{"compound": "W7Mo", "space_group": "P-4m2", "method": "GFN1-xTB (tight binding)", "average volume per atom [Å^3/atom]": 17.8}
{"compound": "W3MoSe8", "space_group": "Pmm2", "method": "PET-OMat-S (machine-learned potential)", "remark": "doubtful: it includes the strain energy of another functional's geometry", "formation enthalpy [eV/atom]": -0.57}
{"compound": "ZrTaMoSi6", "space_group": "P2", "method": "r2SCAN+rVV10", "electronic density of states near the Fermi level (within about 0.2 eV) [states/eV per atom]": 0.285}
{"compound": "La2AuCoSb4", "space_group": "P-4m2", "system": "biaxially strained by -1.5% in the (001) plane", "method": "DFT-LDA", "lattice strain perpendicular to the (001) planes [%]": 1.992}
{"compound": "CdHgZn2S4", "space_group": "P3m1", "system": "biaxially strained by -3% in the (0001) plane", "method": "GGA-PBE", "average volume per atom [Å^3/atom]": 22.3}
{"compound": "In2Ga2Se3Te", "space_group": "P3m1", "method": "PBE+D3(BJ)", "calculated Eg [eV]": 0.19}
{"compound": "ScInSiGeO7", "space_group": "C2", "system": "C2 site ordering, fraction of unlike pairs = 0%", "method": "r2SCAN0", "remark": "doubtful: it includes the strain energy of another functional's geometry", "energy relative to the ordered P1 structure [meV per atom]": 1.478}
{"compound": "NbWMoS6", "system": "freestanding sheet", "method": "vdW-DF-C09", "work function [eV]": 5.88}